- α-quartz GeO2 (space group P3_121), antimony dopant on a germanium site, best-case growth conditions for incorporation, μ_Sb = -0.57 eV and μ_Ge = -1.35 eV with the elemental standard states as zero: r2SCAN with HSE06 band edges (remark: not checked against measurements) formation energy with Fermi level at valence band top (charge +1) -1.86 eV, formation energy with Fermi level at valence band top (charge 0) 1.98 eV, formation energy with Fermi level at valence band top (charge -1) 5.80 eV, formation energy with Fermi level in mid gap 0.88 eV
- tetragonal perovskite BaTiO3, nickel dopant on a barium site, best-case growth conditions for incorporation, μ_Ni = -1.31 eV and μ_Ba = -5.78 eV with the elemental standard states as zero: r2SCAN with HSE06 band edges (remark: the perfect host is probably unstable at 0 K; a lower state may be missing; not checked against measurements) formation energy with Fermi level at valence band top (charge -2) 8.54 eV
- tetragonal PbTiO3 (space group P4mm), Zn on Ti's site, in the growth that favours it most, with chemical potentials relative to the elements of -2.18 eV for Zn and -8.05 eV for Ti: r2SCAN with HSE06 band edges (remark: not checked against measurements) formation energy with Fermi level at valence band top (charge -1) 2.57 eV, formation energy with Fermi level at valence band top (charge -2) 2.83 eV, formation energy with Fermi level in mid gap -0.23 eV
- diamond cubic Si, phosphorus at an interstitial site, at the chemical-potential limit giving the lowest formation energy, Δμ(P) = -0.36 eV (elemental reference): r2SCAN with HSE06 band edges (remark: a lower state may be missing; not checked against measurements) formation energy with Fermi level at valence band top (charge +1) 3.10 eV, formation energy with Fermi level at valence band top (charge 0) 3.80 eV, formation energy with Fermi level at valence band top (charge -1) 4.57 eV, formation energy with Fermi level in mid gap 3.67 eV